Computed values

| Formula | Space group | Functional | Remark | Electron effective mass [m0] |
|---|---|---|---|---|
| NaCaBi | F-43m | MS2 | - | 0.12 |
| NaIrS2 | R-3m | LDA+SOC | - | 0.38 |
| Ga4AlAs2N3 | P1 | DFT-HSE06 | - | 0.13 |
| CdPb2SeTe2 | I-4m2 | TASK | doubtful | 0.56 |